Calculated properties

HfTaNi6 (P-6m2); DFT-HSE06; density of states N(E) averaged over approximately E$_{F}$ ± 0.2 eV 0.258 states/eV per atom; G$_{H}$ 96.80 GPa; Young's modulus E in the Hill approximation 253.0 GPa; elastic stiffness c11 376.1 GPa; elastic stiffness c12 147.9 GPa; elastic stiffness c13 132.4 GPa
LaFeSi$_{3}$ (I4mm); DFT-PBEsol; density of states N(E) averaged over approximately E$_{F}$ ± 0.2 eV 0.442 states/eV per atom; G$_{H}$ 75.36 GPa; Young's modulus E in the Hill approximation 187.7 GPa; elastic stiffness c11 219.9 GPa; elastic stiffness c12 62.63 GPa; elastic stiffness c13 80.80 GPa
NbWTiC$_{3}$ (Amm2); MS-B86bl; density of states N(E) averaged over approximately E$_{F}$ ± 0.2 eV 0.631 states/eV per atom
Mg$_{5}$Y (Cmmm), [001], [100] shear strain component = +2.4%; DFT-HSE06; density of states N(E) averaged over approximately E$_{F}$ ± 0.2 eV 0.457 states/eV per atom; E$_{strain}$ 1.542 meV/atom; stress in shear 0.828 GPa
Sc$_{2}$HfCu (P4/mmm), +0.5% [001] uniaxial strain; HSE12s+SOC; density of states N(E) averaged over approximately E$_{F}$ ± 0.2 eV 0.912 states/eV per atom; Fermi-surface average of v$_{F}$ 2.762 10⁵ m/s; E$_{strain}$ 0.231 meV/atom; longitudinal stress in uniaxial tension (+) or compression (−) 0.527 GPa
Mn$_{2}$InAl (P4/mmm); rev-vdW-DF2; density of states N(E) averaged over approximately E$_{F}$ ± 0.2 eV 0.437 states/eV per atom; Fermi-surface average of v$_{F}$ 4.129 10⁵ m/s; degree of spin polarisation around E$_{F}$ -21.94 %; highest spin moment of any atom 2.431 μB
NbRuIrMo (Pmmm); vdW-DF-C09; density of states N(E) averaged over approximately E$_{F}$ ± 0.2 eV 1.002 states/eV per atom; Fermi-surface average of v$_{F}$ 5.338 10⁵ m/s
CoPtCu (P4/nmm); optB88-vdW; density of states N(E) averaged over approximately E$_{F}$ ± 0.2 eV 0.792 states/eV per atom; degree of spin polarisation around E$_{F}$ -48.24 %; highest spin moment of any atom 1.754 μB
SrCaAu2Zn (Imm2); DFT (LDA); density of states N(E) averaged over approximately E$_{F}$ ± 0.2 eV 0.443 states/eV per atom
MnFeNiGa (F$\bar{4}$3m), at p = 5 GPa; WC; density of states N(E) averaged over approximately E$_{F}$ ± 0.2 eV 0.614 states/eV per atom; Fermi-surface average of v$_{F}$ 1.633 10⁵ m/s; degree of spin polarisation around E$_{F}$ 84.18 %; highest spin moment of any atom 2.659 μB
ZnCu$_{7}$ (Fm$\bar{3}$m); MS2; density of states N(E) averaged over approximately E$_{F}$ ± 0.2 eV 0.310 states/eV per atom
Co2NbSi2 (I4/mmm), on the lattice of Co2HfSi2; LDA (VWN); density of states N(E) averaged over approximately E$_{F}$ ± 0.2 eV 0.694 states/eV per atom
HgNi (Pm$\bar{3}$m), -2.25% biaxial strain parallel to (001); DFT-PBEsol; density of states N(E) averaged over approximately E$_{F}$ ± 0.2 eV 0.605 states/eV per atom; Fermi-surface average of v$_{F}$ 5.355 10⁵ m/s; E$_{strain}$ 1.568 meV/atom; average in-plane normal stress (+ tensile, − compressive) -0.386 GPa
CrB-type NiB, [100], [010] shear strain component = +4.5%; DFT-PBEsol; density of states N(E) averaged over approximately E$_{F}$ ± 0.2 eV 0.289 states/eV per atom; Fermi-surface average of v$_{F}$ 4.549 10⁵ m/s; E$_{strain}$ 6.912 meV/atom; stress in shear 6.290 GPa
LaCo$_{2}$B$_{2}$ (I4/mmm); MS2; density of states N(E) averaged over approximately E$_{F}$ ± 0.2 eV 0.421 states/eV per atom
HfZrGa$_{2}$ (Amm2); DFT-HSE06; density of states N(E) averaged over approximately E$_{F}$ ± 0.2 eV 0.409 states/eV per atom; Fermi-surface average of v$_{F}$ 5.860 10⁵ m/s
Ag$_{3}$Ga$_{2}$ (P$\bar{3}$m1); DFT-r2SCAN; density of states N(E) averaged over approximately E$_{F}$ ± 0.2 eV 0.242 states/eV per atom
BaMgCu (P4/nmm); WC (remark: doubtful: it relaxed to a cell whose proportions differ from the given one's by over 8%); density of states N(E) averaged over approximately E$_{F}$ ± 0.2 eV 0.774 states/eV per atom
Zr$_{3}$Ti$_{3}$Ge$_{2}$Si (P$\bar{6}$2m); DFT-r2SCAN; density of states N(E) averaged over approximately E$_{F}$ ± 0.2 eV 0.562 states/eV per atom
CrB-type CaSi, -3% [100] uniaxial strain; DFT (LDA); density of states N(E) averaged over approximately E$_{F}$ ± 0.2 eV 0.485 states/eV per atom; Fermi-surface average of v$_{F}$ 3.963 10⁵ m/s; E$_{strain}$ 5.617 meV/atom; longitudinal stress in uniaxial tension (+) or compression (−) -2.683 GPa
Ba$_{2}$Mg$_{3}$Ag (R$\bar{3}$m); HSE03+SOC; density of states N(E) averaged over approximately E$_{F}$ ± 0.2 eV 0.848 states/eV per atom
Hf$_{2}$CSn (R3m); DFT-PBEsol; density of states N(E) averaged over approximately E$_{F}$ ± 0.2 eV 0.358 states/eV per atom; Fermi-surface average of v$_{F}$ 6.081 10⁵ m/s; orientationally averaged unscreened plasma frequency 5.092 eV; Drude ħω_p (ab-plane component) 5.790 eV; bare c-axis plasma frequency ω$_{p}$,c 3.274 eV; (ρλ)_avg over directions 14.01 10⁻¹⁶ Ω m²
In$_{2}$Al (I4/mcm); rMS-RPBEl; density of states N(E) averaged over approximately E$_{F}$ ± 0.2 eV 0.411 states/eV per atom
ReCoGe (P6$_{3}$/mmc); DFT-PBEsol; density of states N(E) averaged over approximately E$_{F}$ ± 0.2 eV 1.300 states/eV per atom
TaW$_{2}$NbP$_{4}$ (P$\bar{6}$m2); WC; density of states N(E) averaged over approximately E$_{F}$ ± 0.2 eV 0.442 states/eV per atom
Pb2Fe2OS2F2 (I4/mmm), -3% biaxial strain in the (001) plane, other dimensions held; BEEF-vdW; density of states N(E) averaged over approximately E$_{F}$ ± 0.2 eV 0.385 states/eV per atom; degree of spin polarisation around E$_{F}$ -36.83 %; highest spin moment of any atom 3.290 μB; E$_{strain}$ 21.52 meV/atom; average in-plane normal stress (+ tensile, − compressive) -6.645 GPa
TiAuIn$_{2}$ (P4/mmm), -3.6% [001] uniaxial strain; DFT-PBEsol; density of states N(E) averaged over approximately E$_{F}$ ± 0.2 eV 0.524 states/eV per atom; Fermi-surface average of v$_{F}$ 4.309 10⁵ m/s; E$_{strain}$ 7.650 meV/atom; longitudinal stress in uniaxial tension (+) or compression (−) -3.372 GPa
Zr2As (I4/mmm), -2% uniaxial strain along [001]; DFT-HSE06; density of states N(E) averaged over approximately E$_{F}$ ± 0.2 eV 0.502 states/eV per atom; E$_{strain}$ 5.974 meV/atom; longitudinal stress in uniaxial tension (+) or compression (−) -4.801 GPa
β-Sn (I4$_{1}$/amd), -1.2% [100] uniaxial strain; TPSS; density of states N(E) averaged over approximately E$_{F}$ ± 0.2 eV 0.476 states/eV per atom; Fermi-surface average of v$_{F}$ 12.74 10⁵ m/s; longitudinal stress in uniaxial tension (+) or compression (−) 0.362 GPa
Sc$_{3}$Ag$_{2}$Zn (P4/mmm); vdW-DF-cx; density of states N(E) averaged over approximately E$_{F}$ ± 0.2 eV 0.855 states/eV per atom
V$_{3}$Nb (P4/mmm); HISS+SOC; density of states N(E) averaged over approximately E$_{F}$ ± 0.2 eV 1.317 states/eV per atom; Fermi-surface average of v$_{F}$ 4.497 10⁵ m/s
In$_{4}$BiSb$_{2}$Se (I$\bar{4}$2m), +1% biaxial strain parallel to (100); DFT-r2SCAN; density of states N(E) averaged over approximately E$_{F}$ ± 0.2 eV 0.255 states/eV per atom; E$_{strain}$ 0.925 meV/atom; average in-plane normal stress (+ tensile, − compressive) 0.408 GPa